First-principles data

## S substituting for Si at the coincidence interface of C54 TiSi2(001) with N-terminated TiN(111), one solute atom per 1.38 nm², matched at 7:19 surface cells, rotated by 4.2°, TiN strained by -3.1% and -3.6%, with a the shortest axis and c the longest
PBEsol results
remark: not checked against measurements; an idealized interface, with no sites tried inside the TiN
E_seg at the most stable segregation site, relative to a substitutional site in bulk TiSi2 (negative if bound): -0.45 eV